How well do first-principles methods describe BaS3 (P-421m)?

Density. Experiment gives 3.94 g/cm³. Calculations give 3.8 g/cm³ with PBE, 4.099 g/cm³ with PBEsol, 3.85 g/cm³ with r2SCAN, 4.06 g/cm³ with HSEsol, 3.86 g/cm³ with HSE06 and 3.95 g/cm³ with r2SCAN+rVV10.

Lattice constant a. Experiment gives 6.871 Å (single crystal, X-ray diffraction). Calculations give 6.9 Å with HSE06 and 6.793 Å with PBEsol.

Lattice constant c. Experiment gives 4.168 Å (single crystal, X-ray diffraction). Calculations give 4.1 Å with PBEsol and 4.206 Å with HSE06.